* Si5O(AsO4)6 in R-3: LDA calculated lowest direct bandgap 3.85 eV